rev-vdW-DF2 gives an ordered monolayer of the thiol C6H6S (R-SH → RS* + ½ H2, R = phenyl) on clean copper (111) surface (5.21 molecules/nm², 2 per cell) (remark: without the metal adatoms that real thiolates bind) a mean number of bonds to the surface of 3 per molecule and a mean bond length from the molecule's S to the surface's Cu of 2.32 Å.
rev-vdW-DF2 predicts that an ordered monolayer of the phosphonic acid C2H7O3P (R-PO(OH)2 → RPO3H* + ½ H2, R = ethyl) on clean cobalt (0001) surface (4.76 molecules/nm², 1 per cell) has a mean number of bonds to the surface of 3 per molecule and a mean bond length from the molecule's O to the surface's Co of 2.14 Å.
rev-vdW-DF2 predicts that an ordered monolayer of the carboxylic acid C7H6O2 (R-COOH → RCOO* + ½ H2, R = phenyl) on clean molybdenum (110) surface (4.77 molecules/nm², 2 per cell) (remark: a carboxylate has bent over, and binds through its carbon too) has a mean number of bonds to the surface of 4 per molecule, a mean bond length from the molecule's O to the surface's Mo of 2.14 Å and a mean bond length from the molecule's C to the surface's Mo of 2.50 Å.
rev-vdW-DF2 predicts that an ordered monolayer of the thiol C2H6S (R-SH → RS* + H*, R = ethyl, H* on a surface anion) on bare monoclinic HfO2(001) (3.79 molecules per nm², 1 per cell) has a mean number of bonds to the surface of 2 per molecule and a mean bond length from the molecule's S to the surface's Hf of 2.79 Å.
rev-vdW-DF2 predicts that an ordered monolayer of the thiol C2H6S (R-SH → RS* + ½ H2, R = ethyl) on bare TiN(100) (3.2 molecules per nm², 2 per cell) has a mean number of bonds to the surface of 2 per molecule and a mean bond length from the molecule's S to the surface's Ti of 2.64 Å.